First-principles data

PBE0-D3(BJ)//ωB97X-D3(BJ) predicts that the gas-phase protolysis Ta(CH3O)2(NH2)3 + NH3 → Ta(CH3O)(NH2)4 + CH3OH (remark: the same calculation in ωB97M-V missed its lab check on transition metals' reaction enthalpies) has a reaction enthalpy at 298 K of 82.2 kJ/mol.
PBE0-D3(BJ)//ωB97X-D3(BJ) gives the gas-phase oxidative addition NbHCp2 + N2H4 → NbH(NH2)2Cp2 (remark: the same calculation in ωB97M-V missed its lab check on transition metals' reaction enthalpies) a reaction enthalpy at 298 K of -178.6 kJ/mol.
ωB97M-V//ωB97X-D3(BJ) predicts that the gas-phase protolysis MoCl4 + CH3CH2OH → Mo(CH3CH2O)Cl3 + HCl (remark: this method missed its lab check on transition metals' reaction enthalpies) has a reaction enthalpy at 298 K of 4.4 kJ/mol, a Gibbs energy of reaction at 100 °C and 1 bar of 6.0 kJ/mol, a Gibbs energy of reaction at 200 °C and 1 bar of 7.0 kJ/mol, a Gibbs energy of reaction at 300 °C and 1 bar of 8.0 kJ/mol and a Gibbs energy of reaction at 400 °C and 1 bar of 8.9 kJ/mol.
r²SCAN-D4//ωB97X-D3(BJ) predicts that the vapor-phase ligand metathesis of Ta(CH$_3$O)$_5$ with Al(CH$_3$)$_3$ giving Ta(CH$_3$O)$_4$(CH$_3$) and Al(CH$_3$O)(CH$_3$)$_2$ (remark: not checked against measurements) has a reaction enthalpy at 298 K of 0.5 kJ/mol.
PW6B95-D3(BJ)//ωB97X-D3(BJ) gives the addition reaction MoOCl$_4$ + HBr → Mo(OH)BrCl$_4$ in the gas phase (remark: not checked against measurements) a reaction enthalpy at 298 K of 61.9 kJ/mol.
PW6B95-D3(BJ)//ωB97X-D3(BJ) predicts that the gas-phase oxidative addition of HCl to IrH(PF$_3$)$_3$ to form IrH$_2$Cl(PF$_3$)$_3$ (remark: the same calculation in ωB97M-V missed its lab check on transition metals' reaction enthalpies) has a reaction enthalpy at 298 K of -101.9 kJ/mol.
CCSD(T)//ωB97X-D3(BJ) predicts that the gas-phase protolysis Nb(OH)2F3 + H2O → Nb(OH)3F2 + HF (remark: the same calculation in ωB97M-V missed its lab check on transition metals' reaction enthalpies) has a reaction enthalpy at 298 K of 29.8 kJ/mol.
ωB97M-V//ωB97X-D3(BJ) predicts that the gas-phase metathesis SiH(CH$_3$)$_2$(N(CH$_3$)$_2$) + BH$_3$ → SiH$_2$(CH$_3$)(N(CH$_3$)$_2$) + BH$_2$CH$_3$ (remark: not checked against measurements) has a reaction enthalpy at 298 K of -8.2 kJ/mol, a Gibbs energy of reaction at 100 °C and 1 bar of -15.3 kJ/mol, a Gibbs energy of reaction at 200 °C and 1 bar of -17.0 kJ/mol, a Gibbs energy of reaction at 300 °C and 1 bar of -18.7 kJ/mol and a Gibbs energy of reaction at 400 °C and 1 bar of -20.4 kJ/mol.
CCSD(T)//ωB97X-D3(BJ) gives the gas-phase reaction between TiI₄ and SiF₂ yielding the insertion product Ti(SiF₂I)I₃ (remark: the same calculation in ωB97M-V missed its lab check on transition metals' reaction enthalpies) a reaction enthalpy at 298 K of -49.3 kJ/mol.
r²SCAN-D4//ωB97X-D3(BJ) predicts that the gas-phase protolysis MoO2(acac)2 + HCl → MoO2(acac)Cl + Hacac (Hacac: acetylacetone (enol), acac: acetylacetonate) (remark: the same calculation in ωB97M-V missed its lab check on transition metals' reaction enthalpies) has a reaction enthalpy at 298 K of 11.5 kJ/mol.
r²SCAN-D4//PBE0-D3(BJ) predicts that the gas-phase reaction CH3C(CH3)NCHCH2 → CH3C(CH2)NCHCH2 + H (remark: not checked against measurements) has a reaction enthalpy at 298 K of 330.8 kJ/mol.
PBE0-D3(BJ)//ωB97X-D3(BJ) gives the gas-phase reaction VCl$_4$ + HI → VCl$_3$I + HCl (remark: the same calculation in ωB97M-V missed its lab check on transition metals' reaction enthalpies) a reaction enthalpy at 298 K of -1.1 kJ/mol.
PBE0-D3(BJ)//ωB97X-D3(BJ) gives the gas-phase ligand exchange MoBr4 + SiH2I2 → MoBr3I + SiH2BrI (remark: not checked against measurements) a reaction enthalpy at 298 K of -9.4 kJ/mol.
PW6B95-D3(BJ)//ωB97X-D3(BJ) gives the vapor-phase ligand metathesis of ZnH(C$_2$H$_5$) with SiH$_4$ giving ZnH$_2$ and SiH$_3$CH$_2$CH$_3$ (remark: not checked against measurements) a reaction enthalpy at 298 K of -19.5 kJ/mol.
r²SCAN-D4//ωB97X-D3(BJ) predicts that the gas-phase protolysis ScCl3 + HBr → ScBrCl2 + HCl (remark: the same calculation in ωB97M-V missed its lab check on transition metals' reaction enthalpies) has a reaction enthalpy at 298 K of -0.4 kJ/mol.
r²SCAN-D4//ωB97X-D3(BJ) predicts that the gas-phase oxygen transfer TaHCp2 + N2O → TaH(O)Cp2 + N2 (remark: the same calculation in ωB97M-V missed its lab check on transition metals' reaction enthalpies; strong spin-orbit coupling is left out) has a reaction enthalpy at 298 K of -433.6 kJ/mol.